Simulation summary

compound	symmetry	theory	ΔEf [eV atom⁻¹]
RhPt₂	I4/mmm	PBEsol	0.0